We ran HSE06 ΔSCF on r²SCAN+rVV10 geometries on a C atom (bonded to 4 C) of intact adsorbed tBuCOOH on amorphous HfO$_2$ bearing 6.7 OH groups per square nanometer (surface coverage 0.84 nm⁻²) (remark: not checked against measurements; one small patch, and a learned potential made the glass; at best metastable, as a reacted form is lower) and found that its core-level C 1s binding-energy shift (relative to C bonded to 4 C in gaseous tBuCOOH) is -0.73 eV.
We ran PBEsol ΔSCF on r²SCAN+rVV10 geometries on a C atom (in a molecule with no bond to the surface; bonded to 2 H and 2 C; one of 2 alike) of intact adsorbed (benzene)(1,3-cyclohexadiene)ruthenium on amorphous SiO2 with 4.1 OH per nm² (coverage 0.69 per nm²) (remark: not checked against measurements; one small patch, and a learned potential made the glass; the surface is metastable, as it has a lower form) and found that its core-level C 1s binding-energy shift (relative to C bonded to 2 H and 2 C in gaseous Ru(C6H6)(chd)) is -0.02 eV.
When the Al$_{Si}$–V$_{C}$ pair in 4H-silicon carbide [No. 186] (4H polytype, charge +1, on the C site with 4 Si at 1.89 Å and the Si site with 4 C at 1.88 to 1.89 Å, atom: C with 3 Si at 1.84 to 1.88 Å and 1 Al at 1.93 Å, 1.9 Å from the defect) is calculated with PBEsol ΔSCF on r²SCAN geometries (remark: such values missed their lab check), the C 1s core-level shift relative to the same site in the perfect crystal is -0.14 eV and the C 1s XPS chemical shift vs. the mean of all carbon sites in the defect-free crystal is -0.16 eV.
When a C atom (in C4F3; bonded to F and 2 C, and to W of the surface) of reacted hexafluorobutadiene (split into 3 × F (on W) and C4F3 (on W)) on uncovered (110) face of tungsten (surface coverage 0.88 nm⁻²) is calculated with PBEsol ΔSCF on r²SCAN+rVV10 geometries (remark: not checked against measurements; other products may be lower), the core-level C 1s binding-energy shift (relative to C bonded to 2 C and F in gaseous C4F6, after adding the adsorbate-free surface's work function) is -2.88 eV.
We ran r²SCAN ΔSCF on r²SCAN+rVV10 geometries on a C atom (in C8H10O2Ru; bonded to 2 H, C and Ru; one of 2 alike) of reacted tricarbonyl(2,3-dimethylbutadiene)ruthenium (split into C8H10O2Ru (on Mo) and CO (on Mo)) on uncovered (110) face of molybdenum (surface coverage 0.89 nm⁻²) (remark: not checked against measurements; other products may be lower) and found that its core-level C 1s binding-energy shift (relative to C bonded to 2 H, C and Ru in gaseous Ru(dmbd)(CO)3, after adding the adsorbate-free surface's work function) is -1.51 eV, its initial-state part of the C 1s shift (relative to C bonded to 2 H, C and Ru in gaseous Ru(dmbd)(CO)3, after adding the adsorbate-free surface's work function) is 0.67 eV and its final-state (screening) part of the C 1s shift (relative to C bonded to 2 H, C and Ru in gaseous Ru(dmbd)(CO)3, after adding the adsorbate-free surface's work function) is -2.18 eV.
When a C atom (bonded to 3 H and N; C-N 1.45 Å; one of 3 alike) of intact adsorbed Al(NMe2)3 on Ru(0001)-p(2×2)-O (θ = 1/4, hcp sites) (surface coverage 0.99 nm⁻²) is calculated with r²SCAN ΔSCF on r²SCAN+rVV10 geometries (remark: not checked against measurements), the core-level C 1s binding-energy shift (relative to C bonded to 3 H and N in gaseous Al(NMe2)3, after adding the adsorbate-free surface's work function) is -0.56 eV, the initial-state part of the C 1s shift (relative to C bonded to 3 H and N in gaseous Al(NMe2)3, after adding the adsorbate-free surface's work function) is 1.24 eV and the final-state (screening) part of the C 1s shift (relative to C bonded to 3 H and N in gaseous Al(NMe2)3, after adding the adsorbate-free surface's work function) is -1.80 eV.
When a C atom (in C4H4S; bonded to H and 2 C, and to Co of the surface; C-C 1.41 to 1.45 Å, C-surface Co 2.06 Å) of reacted thiophene (rearranged) on uncovered (0001) face of cobalt (surface coverage 1.19 nm⁻²) is calculated with r²SCAN ΔSCF on r²SCAN+rVV10 geometries (remark: not checked against measurements; other products may be lower), the core-level C 1s binding-energy shift (relative to C bonded to H and 2 C in gaseous thiophene, after adding the adsorbate-free surface's work function) is -1.33 eV, the initial-state part of the C 1s shift (relative to C bonded to H and 2 C in gaseous thiophene, after adding the adsorbate-free surface's work function) is 1.81 eV and the final-state (screening) part of the C 1s shift (relative to C bonded to H and 2 C in gaseous thiophene, after adding the adsorbate-free surface's work function) is -3.14 eV.
When a C atom (in C6H18N3Ti; bonded to 3 H and N; one of 6 alike) of the adsorbed product of the step O-H* + Ti(NMe2)4 → O-Ti(NMe2)3* + HNMe2 on OH-terminated anatase TiO$_2$(001) (4.7 terminal OH nm⁻²) (surface coverage 0.78 nm⁻²) is calculated with r²SCAN ΔSCF on r²SCAN+rVV10 geometries (remark: not checked against measurements; the real surface's full reconstruction is left out; the product may have lower forms), the C 1s core-level shift with respect to C bound to 3 H and N in gaseous Ti(NMe2)4 is -0.24 eV, the initial-state part of the C 1s shift (relative to C bonded to 3 H and N in gaseous Ti(NMe2)4) is 0.71 eV and the final-state (screening) part of the C 1s shift (relative to C bonded to 3 H and N in gaseous Ti(NMe2)4) is -0.95 eV.
When a C atom (in C6H16NSi; bonded to 3 H and C; one of 4 alike) of reacted SiH3(NiPr2) (split into C6H16NSi (on Si) and H (on Si)) on bare Si(100), with buckled dimers (p(2×2)) (coverage 0.85 per nm²) is calculated with PBEsol ΔSCF on r²SCAN+rVV10 geometries (remark: not checked against measurements; other products may be lower), the chemical shift ΔE$_b$ of the carbon 1s binding energy relative to carbon bonded to 3 hydrogen atoms and to carbon in SiH$_3$(NiPr$_2$) vapour is 0.04 eV.
When a C atom (bonded to H and 2 C, and to Al of the surface; one of 2 alike) of intact adsorbed RuCp2 on bare AlN(10-10) (coverage 1.08 per nm²) is calculated with r²SCAN ΔSCF on r²SCAN+rVV10 geometries (remark: not checked against measurements; partly dissociated, with a bond stretched by over 18%), the core-level C 1s binding-energy shift (relative to C bonded to H, 2 C and Ru in gaseous RuCp2) is -0.62 eV, the initial-state part of the C 1s shift (relative to C bonded to H, 2 C and Ru in gaseous RuCp2) is 0.54 eV and the final-state (screening) part of the C 1s shift (relative to C bonded to H, 2 C and Ru in gaseous RuCp2) is -1.16 eV.
We ran r²SCAN ΔSCF on r²SCAN+rVV10 geometries on a C atom (in C12H33HfN4; bonded to 2 H, N and C; C-N 1.46 Å, C-C 1.53 Å; one of 3 alike) of reacted Hf(NEtMe)4 (turned into C12H33HfN4 (with H from the slab, on O)) on amorphous Al2O3 with 7.2 OH per nm² (coverage 0.45 per nm²) (remark: not checked against measurements; one small patch, and a learned potential made the glass; the surface is metastable, as it has a lower form; other products may be lower) and found that its ΔBE(C 1s) vs. gas-phase TEMAHf (reference C bonded to 2 H, N and C) is -0.05 eV, its initial-state part of the C 1s shift (relative to C bonded to 2 H, N and C in gaseous Hf(NEtMe)4) is 0.52 eV and its final-state (screening) part of the C 1s shift (relative to C bonded to 2 H, N and C in gaseous Hf(NEtMe)4) is -0.57 eV.
When the S$_{C}$ defect in diamond (carbon) (charge +2, atom: C with 3 C at 1.54 Å and 1 S at 1.70 Å, 1.7 Å from the defect) is calculated with r²SCAN ΔSCF (remark: such values missed their lab check), the C 1s BE shift vs. pristine crystal is 2.86 eV, the initial-state C 1s binding-energy shift with respect to the pristine crystal is 2.98 eV and the final-state relaxation contribution to the C 1s BE shift from the perfect-lattice value is -0.12 eV.
When a C atom (in C2H5O; bonded to 2 H, O and C) of reacted EtOH (split into C2H5O (on Si) and H (on N)) on bare (0001) face of beta-Si$_3$N$_4$ (surface coverage 0.67 nm⁻²) is calculated with HSE06 ΔSCF on r²SCAN+rVV10 geometries (remark: not checked against measurements; the surface is metastable, as it has a lower form; other products may be lower), the core-level C 1s binding-energy shift (relative to C bonded to 2 H, O and C in gaseous EtOH) is -1.05 eV.
We ran PBEsol ΔSCF on r²SCAN+rVV10 geometries on a C atom (in C2H5; bonded to 2 H and C, and to Si of the surface) of reacted AlEt3 (split into C4H10Al (on Ni) and C2H5 (on Si)) on NiSi(010) (clean surface, Pnma indexing, b = shortest axis) (surface coverage 0.89 nm⁻²) (remark: not checked against measurements; the thin slab distorts; the surface is metastable, as it has a lower form; other products may be lower) and found that its core-level C 1s binding-energy shift (relative to C bonded to 2 H, C and Al in gaseous AlEt3, after adding the adsorbate-free surface's work function) is -0.84 eV.
When a C atom (in C9H24N3Zr; bonded to 3 H and C; one of 3 alike) of the adsorbed product of the step O-H* + Zr(NEtMe)4 → O-Zr(NEtMe)3* + HNEtMe on hydroxylated monoclinic ZrO2(-111), with 4.5 bridging OH per nm² (coverage 0.75 per nm²) is calculated with HSE06 ΔSCF on r²SCAN+rVV10 geometries (remark: not checked against measurements; the product may have lower forms), the core-level C 1s binding-energy shift (relative to C bonded to 3 H and C in gaseous Zr(NEtMe)4) is -0.86 eV.
We ran PBEsol ΔSCF on r²SCAN geometries on C on S's site next to C on S's site in 2H-WS2 [P63/mmc] (2H polytype, at the measured lattice, charge -2, atom: C with 1 C at 1.74 Å and 3 W at 2.03 Å, part of the defect) (remark: such values missed their lab check) and found that its C 1s core-level binding energy shift relative to substitutional C on the S site in charge state -2 is 0.79 eV.
When a C atom (bonded to 3 Si at 1.78 to 1.79 Å; 2.1 Å from the defect's centre; 6.0 Å into the 4H-SiC from the interface at the C face (000-1) of 4H-SiC) at a Si vacancy (charge -3; spin moment 1 μB; 3.9 Å into the 4H-SiC from the interface at the C face (000-1) of 4H-SiC) in a stack of atomistic model 4 of SiO$_2$ on the basal planes of 4H-SiC is calculated with PBEsol ΔSCF on HSE06 geometries (remark: atoms' shifts narrowly missed their lab check; one small model of the interface; the mean of any spin-split line), the C 1s binding energy shift with respect to the average in the interior of defect-free 4H-SiC is -2.73 eV.
We ran r²SCAN ΔSCF on r²SCAN+rVV10 geometries on a C atom (in CH3O; bonded to 3 H and O) of reacted MeOH (split into CH3O (on Ga) and H (on O)) on amorphous InGaZnO4 with 6.9 OH per nm² (coverage 0.86 per nm²) (remark: not checked against measurements; one small patch, and a learned potential made the glass; the surface is metastable, as it has a lower form; other products may be lower) and found that its shift in carbon 1s binding energy from that of C bonded to 3 H and O in methanol vapor is -1.49 eV, its initial-state part of the C 1s shift (relative to C bonded to 3 H and O in gaseous MeOH) is -0.12 eV and its final-state (screening) part of the C 1s shift (relative to C bonded to 3 H and O in gaseous MeOH) is -1.37 eV.
We ran PBEsol ΔSCF on r²SCAN+rVV10 geometries on a C atom (in C2H6N; bonded to 3 H and N, and to La of the surface) of the adsorbed product of the step SiMe3(NMe2) → SiMe3* + NMe2* on bare hexagonal La2O3(0001) (coverage 0.83 per nm²) (remark: not checked against measurements; the product may have lower forms; a little less sure, as it converged slowly) and found that its shift in carbon 1s binding energy from its value for C bonded to 3 H and one N in N,N-dimethyltrimethylsilylamine vapour is -0.90 eV.
When a C atom (in C2H3O2; bonded to 3 H and C) of reacted acetic acid (split into C2H3O2 (on In) and H (on O)) on bare bixbyite In2O3(111) (coverage 0.56 per nm²) is calculated with PBEsol ΔSCF on r²SCAN+rVV10 geometries (remark: not checked against measurements; other products may be lower), the chemical shift ΔE$_b$ of the carbon 1s binding energy relative to carbon bonded to 3 hydrogen atoms and to carbon in AcOH vapour is -0.89 eV.
We ran RPBE ΔSCF on r²SCAN+rVV10 geometries on a C atom (bonded to O and 2 C, and to Rh of the surface; C-O 1.40 Å, C-C 1.44 to 1.51 Å, C-surface Rh 2.08 Å) of intact adsorbed hexafluoroacetylacetone (enol) on bare Rh(111) (coverage 1.01 per nm²) (remark: not checked against measurements) and found that its core-level C 1s binding-energy shift (relative to C bonded to O and 2 C in gaseous Hhfac, 1.31, 1.36 and 1.52 Å from its heavy neighbours, after adding the adsorbate-free surface's work function) is -3.13 eV.